Simulation summary

When the TS of the ligand exchange Co(CH2CHCH2)(CO)3(g) + SiCl4(g) → CoCl(CO)3(g) + SiCl3CH2CHCH2(g) (reaction step 2 of 2 on the singlet potential energy surface) is calculated with ωB97X-V, the abs(ν_imag) is 163 cm⁻¹, the length of the extra cobalt-silicon bond connecting the two reaction partners is 2.53 angstrom, the Co-Si MBO (additional reactant–reactant bond) is 0.37 and the sum of Hirshfeld charges on the atoms of the first reactant is 0.27 e.

We ran ωB97X-D3(BJ) on the activated complex in the gas-phase protolytic reaction between MoOCl4 and CH3SH that yields MoO(CH3S)Cl3 and HCl (along the singlet reaction coordinate) and found that its abs(ν_imag) is 666 cm⁻¹ and its sum of Hirshfeld charges on the atoms of the first reactant is -0.09 e.

We ran ωB97X-D3(BJ) on the transition state of the gas-phase oxidative addition Rh(C2H4)Cp + SiHCl3 → RhH(SiCl3)(C2H4)Cp (along the singlet reaction coordinate) and found that its abs(ν_imag) is 162 cm⁻¹ and its sum of Hirshfeld charges on the atoms of the first reactant is -0.04 e.

We ran ωB97X-D3(BJ) on the transition state of the gas-phase addition RuO4 + SiCl(CH3)3 → RuO3(Si(CH3)3(O))Cl (along the singlet reaction coordinate) and found that its abs(ν_imag) is 180 cm⁻¹ and its sum of Hirshfeld charges on the atoms of the first reactant is 0.09 e.

We ran ωB97X-D3(BJ) on the transition state of the gas-phase protolysis Si(CH3)3(N(CH3)2) + HBr → SiBr(CH3)3 + HN(CH3)2 (reaction step 2 of 2 on the singlet potential energy surface) and found that its abs(ν_imag) is 104 cm⁻¹ and its sum of Hirshfeld charges on the atoms of the first reactant is 0.20 e.

We ran ωB97X-D3(BJ) on the activated complex in the gas-phase protolytic reaction between TiCl3F and HCl that yields TiCl4 and HF (along the singlet reaction coordinate) and found that its abs(ν_imag) is 531 cm⁻¹ and its sum of Hirshfeld charges on the atoms of the first reactant is -0.02 e.

We ran B3LYP-D4/C-PCM on the second transition state in the aqueous cleavage of the Ga-O bond of Ga(OH)2(H2O)-OSi(OH)3 (a cluster model of a silicate of Ga) by HF with H3O⁺ (3 further explicit waters, etchant at 1 mol/L, its parts already together, a path on which the metal first binds the new group; at this point: H transfer) and found that its magnitude of the unstable-mode frequency is 585 cm⁻¹.

When the third activated complex of the reaction in which H2SO4 splits the tungsten–oxygen bond of WO2(OH)-OWO2OH (a cluster mimicking WO3) in aqueous solution (3 further explicit waters, etchant at 1 mol/L, its parts already together, a path on which the metal first binds the new group; at this point: W-O breaks) is calculated with B3LYP-D4/C-PCM, the magnitude of the unstable-mode frequency is 52 cm⁻¹.

When the activated complex in the gas-phase protolytic reaction between WO(OH)2Cl2 and H2O that yields WO(OH)3Cl and HCl (along the singlet reaction coordinate) is calculated with ωB97X-D3(BJ), the abs(ν_imag) is 444 cm⁻¹ and the sum of Hirshfeld charges on the atoms of the first reactant is -0.01 e.

When the transition state of the gas-phase ligand exchange Ir(acac)(cod) + BCl3 → Ir(cod)Cl + BCl2OC(CH3)(CHC(CH3)(O)) (singlet path, step 1 of 2; acac: acetylacetonate, cod: 1,5-cyclooctadiene) is calculated with ωB97X-D3(BJ), the abs(ν_imag) is 239 cm⁻¹ and the sum of Hirshfeld charges on the atoms of the first reactant is 0.11 e.

We ran ωB97X-D3(BJ) on the transition state of the gas-phase ligand exchange Ir(acac)(cod) + Al(CH3)3 → Ir(CH3)(cod) + Al(acac)(CH3)2 (singlet path, step 1 of 2; acac: acetylacetonate, cod: 1,5-cyclooctadiene) and found that its abs(ν_imag) is 56 cm⁻¹ and its sum of Hirshfeld charges on the atoms of the first reactant is 0.31 e.

When the Si(OCH3)3(CH2CH2CH3) + cyclo-(NHSiH2NHSiH2) → Si(OCH3)2(CH2CH2CH3)(NHSiH2NHSiH2OCH3) transition state (gas phase) (singlet path, step 2 of 2; second reactant: a molecular model of a silazane ring of two Si; surface modeled: silicon nitride) is calculated with ωB97X-D3(BJ), the abs(ν_imag) is 52 cm⁻¹ and the sum of Hirshfeld charges on the atoms of the first reactant is 0.03 e.

We ran ωB97X-D3(BJ) on the transition state of the gas-phase abstraction Zn(C2H5)2 + CH3 → Zn(C2H4)(C2H5) + CH4 (doublet path) and found that its abs(ν_imag) is 1648 cm⁻¹, its sum of Hirshfeld charges on the atoms of the first reactant is 0.04 e and its fragment spin population of reactant 1 is 0.47.

When the transition state for the insertion reaction SiH3N(CH3)2 + SiHCl → CH3N(CH3)SiH2SiH2Cl in the gas phase (along the singlet reaction coordinate) is calculated with ωB97X-D3(BJ), the abs(ν_imag) is 311 cm⁻¹ and the sum of Hirshfeld charges on the atoms of the first reactant is 0.13 e.

When the transition state of the gas-phase abstraction RuH2(PF3)4 + CH3 → RuH(PF3)4 + CH4 (doublet path) is calculated with ωB97X-D3(BJ), the abs(ν_imag) is 208 cm⁻¹, the sum of Hirshfeld charges on the atoms of the first reactant is -0.02 e and the fragment spin population of reactant 1 is 0.19.

We ran B3LYP-D4/C-PCM on the third transition state in the aqueous cleavage of the Ti-O bond of Ti(OH)3-OSi(OH)3 (a cluster model of a silicate of Ti) by HF with H3O⁺ (3 further explicit waters, etchant at 1 mol/L, its parts already together, a path on which the metal first binds the new group; at this point: Ti-O breaks) and found that its magnitude of the unstable-mode frequency is 57 cm⁻¹.

When the transition state of the gas-phase ligand exchange Ta(N(CH3)2)5 + AlH(CH3)2 → TaH(N(CH3)2)4 + Al(N(CH3)2)(CH3)2 (reaction step 2 of 2 on the singlet potential energy surface) is calculated with ωB97X-D3(BJ), the abs(ν_imag) is 109 cm⁻¹, the length of the extra tantalum-aluminum bond connecting the two reaction partners is 2.87 angstrom, the Ta-Al MBO (additional reactant–reactant bond) is 0.16, the length of the extra nitrogen-aluminum bond connecting the two reaction partners is 2.40 angstrom, the N-Al MBO (additional reactant–reactant bond) is 0.26 and the sum of Hirshfeld charges on the atoms of the first reactant is 0.20 e.

When the TS of the ligand exchange WHBr4(g) + SiH4(g) → WH2Br3(g) + SiH3Br(g) (S = 1/2 pathway) is calculated with ωB97X-V, the abs(ν_imag) is 201 cm⁻¹, the length of the extra tungsten-silicon bond connecting the two reaction partners is 3.13 angstrom, the W-Si MBO (additional reactant–reactant bond) is 0.23, the sum of Hirshfeld charges on the atoms of the first reactant is -0.05 e and the fragment spin population of reactant 1 is 0.99.

We ran ωB97X-D3(BJ) on the transition state of the gas-phase protolysis NiCp2 + CH3SH → Ni(CH3S)Cp + CpH (S = 1 pathway) and found that its abs(ν_imag) is 947 cm⁻¹, its sum of Hirshfeld charges on the atoms of the first reactant is 0.05 e and its fragment spin population of reactant 1 is 1.90.

When the TS of the ligand exchange Sn(CH3)4(g) + Si2H6(g) → SnH(CH3)3(g) + CH3SiH2SiH3(g) (along the singlet reaction coordinate) is calculated with ωB97X-D3(BJ), the abs(ν_imag) is 404 cm⁻¹, the length of the extra tin-silicon bond connecting the two reaction partners is 2.86 angstrom, the Sn-Si MBO (additional reactant–reactant bond) is 0.27 and the sum of Hirshfeld charges on the atoms of the first reactant is 0.22 e.

We ran ωB97X-D3(BJ) on the activated complex in the gas-phase protolytic reaction between SiH(CH3)3 and PH3 that yields CH3Si(CH3)2PH2 and H2 (along the singlet reaction coordinate) and found that its abs(ν_imag) is 1581 cm⁻¹, its length of the extra hydrogen-phosphorus bond connecting the two reaction partners is 2.13 angstrom, its H-P MBO (additional reactant–reactant bond) is 0.18 and its sum of Hirshfeld charges on the atoms of the first reactant is -0.10 e.

We ran ωB97X-D3(BJ) on the TS of the protolysis ZrCl4(g) + CH3C(O)OH(g) → Zr(CH3C(O)O)Cl3(g) + HCl(g) (along the singlet reaction coordinate) and found that its abs(ν_imag) is 153 cm⁻¹ and its sum of Hirshfeld charges on the atoms of the first reactant is 0.02 e.

When the transition state of the gas-phase oxidative addition Rh(C2H4)(acac) + HF → RhH(C2H4)(acac)F (singlet path; acac: acetylacetonate) is calculated with ωB97X-D3(BJ), the abs(ν_imag) is 1060 cm⁻¹ and the sum of Hirshfeld charges on the atoms of the first reactant is 0.21 e.

When the transition state of the gas-phase silylation Ni(Me-amd)2 + Si2H6 → Ni(Me-amd)(SiH3) + SiH3N(C(CH3)(NCH3))(CH3) (triplet path; Me-amd: N,N'-dimethylacetamidinate) is calculated with ωB97X-D3(BJ), the abs(ν_imag) is 121 cm⁻¹, the length of the extra nickel-silicon bond connecting the two reaction partners is 2.22 angstrom, the Ni-Si MBO (additional reactant–reactant bond) is 0.54, the length of the extra nickel-hydrogen bond connecting the two reaction partners is 1.69 angstrom, the Ni-H MBO (additional reactant–reactant bond) is 0.47 and the sum of Hirshfeld charges on the atoms of the first reactant is 0.09 e.